Simulation summary

formula	space group	system	functional	remark	result
β-ZnMoO4	-	-	PBEsol	-	frequency of the lowest Γ-point optical mode (negative values denote imaginary frequencies) 91.52 1/cm
Ca2TlIO6	R3, rhombohedral	-	SevenNet-0 (machine-learned potential)	-	average volume per atom 15.9 Å³/atom
Ca2AuP	Fm-3m, cubic	-	PBEsol	doubtful: the gap is so narrow that the bands may be inverted	conduction-band effective mass 0.13 m_0
Sn4HgPbS2Te4	Cm, monoclinic	-	HSE06	-	calculated band gap 0.52 eV
Ca6MgCd3InGa	I4mm, tetragonal	-	HSE06	-	average volume per atom 28.5 Å³/atom
CsInS2	R-3m, rhombohedral	-	PBEsol	-	ε(0) 14.1
LaZnSi	P-6m2, hexagonal	+1% biaxial strain in the (0001) plane	HSE06	-	density of states N(E) averaged over approximately E_F ± 0.2 eV 0.507 states/eV per atom; Fermi velocity averaged over the Fermi surface 4.610 10⁵ m/s; E_strain 2.672 meV per atom; mean biaxial stress (tension positive) 1.902 GPa
CeAgO	P4/nmm, tetragonal	-	PBEsol	-	frequency of the lowest Γ-point optical mode (negative values denote imaginary frequencies) 59.81 1/cm